Computed values

| crystal | system | method | remark | result |
|---|---|---|---|---|
| amorphous HfO2 with 6.7 OH per nm² | reaction [C5H7O2]* + Ru(tmm)(CO)3 → [C5H7O2]Ru(tmm)(CO)2* + CO (Ru(tmm)(CO)3 = tricarbonyl(trimethylenemethane)ruthenium) at a full inhibitor layer of acetylacetone (enol) (bound by Hacac + OH* → C5H7O2* + H2O; 3.3 per nm²), less one molecule per cell,, 1.19 nm² cell, gas at 10 Pa | transition-state theory on optB88-vdW//r2SCAN+rVV10 | not checked against measurements; an unconfirmed saddle; one patch of a glass that a learned potential made; with estimated vibrations | log10 of the net rate per site in s⁻¹, ignoring competing reactions (150 °C) -18.0; log10 of the net rate per site in s⁻¹, ignoring competing reactions (250 °C) -14.7; log10 of the net rate per site in s⁻¹, ignoring competing reactions (350 °C) -12.4 |
| O in place of one Ti atom 0.8 Å below the Si/Ti-terminated TiSi(210) surface | axes b < c < a, O relaxes off the site | rev-vdW-DF2 | metastable, as the impurity lies over 1 eV lower away from the site | height of O above the clean surface's top atoms 0.46 Å; displacement of O from the lattice site 2.33 Å; distance from O to the nearest Si 1.72 Å; distance from O to the nearest Ti 1.86 Å; Bader charge of O -1.30 e; largest displacement of a host atom 0.17 Å |
| reaction Al(CH3CH(CH2)CH3)2(Cp)* → Al(CH3CH(CH2)CH3)2* + (Cp)* on Al-terminated Al3Ti(110) | - | harmonic transition-state theory on RPBE//rev-vdW-DF2 | the reactant is unbound in this method, so this means little | log10 of the forward rate constant in s⁻¹ (200 °C) 5.8; log10 of the forward rate constant in s⁻¹ (300 °C) 7.0; log10 of the forward rate constant in s⁻¹ (400 °C) 7.8 |
| amorphous phase of InGaZnO<sub>4</sub> (3 K/ps quench) | O atom (bonded to 1 In, 1 Ga and 1 Zn; 2.83 Å from the defect) at an O vacancy holding one H (charge -1; as H on metal; the missing O was bonded to 1 Ga and 2 Zn; nearest metals Ga at 1.8 Å, Zn at 2.0 Å, Zn at 2.7 Å, Ga at 3.0 Å and Ga at 3.3 Å) | HSE06 on r2SCAN geometries | such values missed their lab check; a learned potential made the glass; metals trap two of the electrons, and in HSE06 such forms are almost never as stable as charge +1; includes a lasting rearrangement of the glass | quadrupole coupling C_Q of ¹⁷O 4.87 MHz |